Relaxed structures from a DFT study of the reaction SiH4(g) → SiH3* + H* (dissociative adsorption; SiH3 goes to the As atom and H to the In atom) at a threefold atom at the trench's edge and the dimer atom that it bears (bare In and bare As) on clean InAs(001)-β2(2×4)

They can include metastable forms and reference structures, such as a clean host or a free molecule. Learned potentials proposed many of the starting structures, and made any amorphous part.

A slab (As56H28In44Si), relaxed in r2SCAN+rVV10 with the first 56 atoms held:
129
Lattice="17.2042 0 0 0 17.2042 0 0 0 25" pbc="T T F"
H 0.987 0 6
H 3.314 0 6
H 7.615 0 6
H 9.589 0 6
H 11.916 0 6
H 16.217 0 6
H 3.314 4.301 6
H 5.288 4.301 6
H 7.615 4.301 6
H 11.916 4.301 6
H 13.89 4.301 6
H 16.217 4.301 6
H 0.987 8.602 6
H 3.314 8.602 6
H 7.615 8.602 6
H 9.589 8.602 6
H 11.916 8.602 6
H 16.217 8.602 6
H 3.314 12.903 6
H 5.288 12.903 6
H 7.615 12.903 6
H 11.916 12.903 6
H 13.89 12.903 6
H 16.217 12.903 6
As 2.15 0 6.994
As 6.452 0 6.994
As 10.753 0 6.994
As 15.054 0 6.994
As 2.15 4.301 6.994
As 6.452 4.301 6.994
As 10.753 4.301 6.994
As 15.054 4.301 6.994
As 2.15 8.602 6.994
As 6.452 8.602 6.994
As 10.753 8.602 6.994
As 15.054 8.602 6.994
As 2.15 12.903 6.994
As 6.452 12.903 6.994
As 10.753 12.903 6.994
As 15.054 12.903 6.994
In 2.15 2.15 8.514
In 6.452 2.15 8.514
In 10.753 2.15 8.514
In 15.054 2.15 8.514
In 2.15 6.452 8.514
In 6.452 6.452 8.514
In 10.753 6.452 8.514
In 15.054 6.452 8.514
In 2.15 10.753 8.514
In 6.452 10.753 8.514
In 10.753 10.753 8.514
In 15.054 10.753 8.514
In 2.15 15.054 8.514
In 6.452 15.054 8.514
In 10.753 15.054 8.514
In 15.054 15.054 8.514
As 12.896 2.106 9.971
As 0.05 2.248 9.963
As 4.326 2.182 10.026
As 8.622 2.263 10.022
As 8.62 6.35 10.022
As 4.326 6.424 10.029
As 12.896 10.71 9.97
As 0.047 10.847 9.967
As 4.325 10.781 10.026
As 8.618 10.865 10.015
As 4.326 15.026 10.028
As 8.622 14.956 10.024
As 12.97 6.44 10.14
As 17.191 6.41 10.13
As 12.97 15.043 10.137
As 17.193 15.007 10.126
In 8.683 8.609 11.349
In 8.701 0.008 11.359
In 4.387 0.002 11.46
In 16.987 0.113 11.465
In 4.377 8.604 11.464
In 16.973 8.718 11.478
In 13.328 0.07 11.557
In 13.161 4.173 11.605
In 4.439 4.302 11.637
In 13.313 8.674 11.562
In 13.161 12.779 11.6
In 4.434 12.902 11.633
In 17.145 4.222 11.697
In 8.68 4.308 11.711
In 17.137 12.823 11.699
In 8.673 12.906 11.703
As 2.099 0.009 12.838
As 6.571 0.004 12.849
As 10.948 0.009 12.803
As 2.09 8.61 12.844
As 10.923 8.619 12.778
As 6.562 8.605 12.85
As 15.129 3.385 13.241
As 2.256 4.3 13.208
As 10.886 4.304 13.225
As 2.253 12.901 13.204
As 10.88 12.899 13.218
As 15.186 0.889 13.254
As 6.539 4.304 13.33
As 15.164 9.514 13.262
As 15.118 12.017 13.254
As 6.535 12.903 13.324
H 13.963 6.305 13.894
In 2.9 1.988 14.334
In 10.204 1.991 14.33
In 2.899 6.619 14.321
In 10.243 6.639 14.336
In 2.895 10.592 14.335
In 10.191 10.59 14.321
In 2.898 15.219 14.315
In 10.196 15.22 14.309
In 6.556 15.298 14.649
In 6.557 1.909 14.656
In 6.558 6.699 14.658
In 6.556 10.51 14.656
Si 13.674 6.287 15.35
H 12.4 7.053 15.559
H 13.45 4.908 15.832
H 14.752 6.96 16.107
As 4.467 1.235 16.248
As 4.459 7.364 16.242
As 4.464 9.847 16.248
As 4.462 15.956 16.237
As 8.649 15.959 16.247
As 8.648 1.237 16.254
As 8.647 7.356 16.251
As 8.647 9.84 16.257

A slab (As56H28In44Si), relaxed in r2SCAN+rVV10 with the first 56 atoms held:
129
Lattice="17.2042 0 0 0 17.2042 0 0 0 25" pbc="T T F"
H 0.987 0 6
H 3.314 0 6
H 7.615 0 6
H 9.589 0 6
H 11.916 0 6
H 16.217 0 6
H 3.314 4.301 6
H 5.288 4.301 6
H 7.615 4.301 6
H 11.916 4.301 6
H 13.89 4.301 6
H 16.217 4.301 6
H 0.987 8.602 6
H 3.314 8.602 6
H 7.615 8.602 6
H 9.589 8.602 6
H 11.916 8.602 6
H 16.217 8.602 6
H 3.314 12.903 6
H 5.288 12.903 6
H 7.615 12.903 6
H 11.916 12.903 6
H 13.89 12.903 6
H 16.217 12.903 6
As 2.15 0 6.994
As 6.452 0 6.994
As 10.753 0 6.994
As 15.054 0 6.994
As 2.15 4.301 6.994
As 6.452 4.301 6.994
As 10.753 4.301 6.994
As 15.054 4.301 6.994
As 2.15 8.602 6.994
As 6.452 8.602 6.994
As 10.753 8.602 6.994
As 15.054 8.602 6.994
As 2.15 12.903 6.994
As 6.452 12.903 6.994
As 10.753 12.903 6.994
As 15.054 12.903 6.994
In 2.15 2.15 8.514
In 6.452 2.15 8.514
In 10.753 2.15 8.514
In 15.054 2.15 8.514
In 2.15 6.452 8.514
In 6.452 6.452 8.514
In 10.753 6.452 8.514
In 15.054 6.452 8.514
In 2.15 10.753 8.514
In 6.452 10.753 8.514
In 10.753 10.753 8.514
In 15.054 10.753 8.514
In 2.15 15.054 8.514
In 6.452 15.054 8.514
In 10.753 15.054 8.514
In 15.054 15.054 8.514
As 12.897 2.107 9.97
As 4.326 2.18 10.027
As 0.049 2.254 9.965
As 8.62 2.254 10.019
As 8.619 6.344 10.019
As 4.326 6.423 10.03
As 12.897 10.712 9.969
As 4.325 10.778 10.027
As 0.048 10.851 9.967
As 8.618 10.864 10.013
As 4.326 15.023 10.029
As 8.622 14.951 10.023
As 12.97 6.442 10.137
As 17.192 6.412 10.13
As 12.971 15.046 10.139
As 17.191 15.014 10.131
In 8.682 8.607 11.341
In 8.699 0.002 11.358
In 4.384 0 11.46
In 16.98 0.124 11.472
In 4.381 8.601 11.468
In 16.981 8.721 11.476
In 13.328 0.075 11.561
In 13.16 4.177 11.6
In 4.437 4.301 11.637
In 13.317 8.676 11.559
In 13.162 12.781 11.6
In 4.436 12.899 11.634
In 17.141 4.228 11.702
In 8.672 4.298 11.704
In 17.137 12.826 11.701
In 8.676 12.902 11.705
As 2.096 0.009 12.84
As 6.568 0 12.849
As 10.945 -0.001 12.802
As 2.095 8.608 12.849
As 10.925 8.614 12.763
As 6.569 8.599 12.852
As 2.257 4.3 13.21
As 10.88 4.283 13.205
As 2.255 12.898 13.207
As 10.884 12.893 13.219
As 15.177 0.917 13.261
As 15.12 3.42 13.252
As 6.538 4.3 13.33
As 15.171 9.508 13.259
As 15.117 12.012 13.255
As 6.538 12.898 13.326
In 2.9 1.987 14.335
In 10.2 1.98 14.326
In 2.91 6.616 14.324
In 10.259 6.618 14.305
In 2.905 10.59 14.337
In 10.207 10.579 14.32
In 2.897 15.218 14.315
In 10.197 15.212 14.311
In 6.556 15.293 14.649
In 6.557 1.904 14.656
In 6.578 6.694 14.66
In 6.571 10.504 14.659
H 12.592 6.693 15.207
As 4.467 1.232 16.248
As 8.685 7.345 16.241
As 4.476 7.361 16.241
H 12.608 8.89 16.198
As 4.477 9.845 16.248
As 4.462 15.953 16.237
As 8.649 15.954 16.248
As 8.647 1.232 16.254
H 14.585 7.461 16.322
As 8.666 9.828 16.255
Si 13.107 7.503 16.358
H 12.58 6.903 17.603

A slab (As56H28In44Si), relaxed in r2SCAN+rVV10 with the first 56 atoms held:
129
Lattice="17.2042 0 0 0 17.2042 0 0 0 25" pbc="T T F"
H 0.987 0 6
H 3.314 0 6
H 7.615 0 6
H 9.589 0 6
H 11.916 0 6
H 16.217 0 6
H 3.314 4.301 6
H 5.288 4.301 6
H 7.615 4.301 6
H 11.916 4.301 6
H 13.89 4.301 6
H 16.217 4.301 6
H 0.987 8.602 6
H 3.314 8.602 6
H 7.615 8.602 6
H 9.589 8.602 6
H 11.916 8.602 6
H 16.217 8.602 6
H 3.314 12.903 6
H 5.288 12.903 6
H 7.615 12.903 6
H 11.916 12.903 6
H 13.89 12.903 6
H 16.217 12.903 6
As 2.15 0 6.994
As 6.452 0 6.994
As 10.753 0 6.994
As 15.054 0 6.994
As 2.15 4.301 6.994
As 6.452 4.301 6.994
As 10.753 4.301 6.994
As 15.054 4.301 6.994
As 2.15 8.602 6.994
As 6.452 8.602 6.994
As 10.753 8.602 6.994
As 15.054 8.602 6.994
As 2.15 12.903 6.994
As 6.452 12.903 6.994
As 10.753 12.903 6.994
As 15.054 12.903 6.994
In 2.15 2.15 8.514
In 6.452 2.15 8.514
In 10.753 2.15 8.514
In 15.054 2.15 8.514
In 2.15 6.452 8.514
In 6.452 6.452 8.514
In 10.753 6.452 8.514
In 15.054 6.452 8.514
In 2.15 10.753 8.514
In 6.452 10.753 8.514
In 10.753 10.753 8.514
In 15.054 10.753 8.514
In 2.15 15.054 8.514
In 6.452 15.054 8.514
In 10.753 15.054 8.514
In 15.054 15.054 8.514
As 12.896 2.111 9.971
As 4.325 2.179 10.026
As 0.049 2.255 9.965
As 8.62 2.255 10.019
As 8.621 6.346 10.023
As 4.326 6.422 10.03
As 12.896 10.709 9.97
As 4.325 10.778 10.027
As 0.049 10.852 9.965
As 8.62 10.858 10.018
As 8.621 14.95 10.023
As 4.326 15.024 10.029
As 12.971 6.444 10.14
As 17.192 6.413 10.13
As 12.968 15.047 10.133
As 17.194 15.015 10.125
In 8.696 0.001 11.358
In 8.695 8.604 11.355
In 4.382 0 11.461
In 16.981 0.121 11.468
In 4.382 8.601 11.467
In 16.98 8.722 11.476
In 13.322 0.072 11.556
In 13.164 4.179 11.605
In 4.435 4.3 11.635
In 13.326 8.677 11.563
In 13.16 12.785 11.594
In 4.435 12.899 11.632
In 17.137 4.229 11.703
In 8.674 4.298 11.705
In 17.14 12.831 11.695
In 8.674 12.9 11.704
As 2.094 0.008 12.839
As 2.093 8.608 12.846
As 10.941 8.61 12.789
As 6.566 17.202 12.849
As 10.943 17.202 12.801
As 6.569 8.599 12.85
As 15.123 3.391 13.249
As 2.253 4.299 13.209
As 10.882 4.285 13.213
As 15.118 12.035 13.247
As 2.253 12.898 13.204
As 10.882 12.894 13.217
As 15.174 0.892 13.257
As 6.536 4.298 13.327
As 15.176 9.537 13.255
As 6.535 12.898 13.325
In 2.897 1.986 14.334
In 10.197 1.978 14.326
H 15.494 6.446 14.286
In 2.902 6.615 14.322
In 10.242 6.613 14.314
In 2.901 10.59 14.335
In 10.198 10.584 14.323
In 2.896 15.217 14.315
In 10.193 15.211 14.31
In 6.555 1.903 14.655
In 6.57 6.691 14.654
H 13.13 6.698 14.712
In 6.562 10.504 14.656
In 6.553 15.291 14.65
Si 14.468 6.548 15.356
As 4.465 1.234 16.247
H 14.464 5.315 16.177
As 8.671 7.347 16.245
As 4.471 7.358 16.239
H 14.725 7.73 16.209
As 4.471 9.841 16.248
As 4.458 15.956 16.238
As 8.646 15.952 16.247
As 8.645 1.231 16.255
As 8.655 9.829 16.256
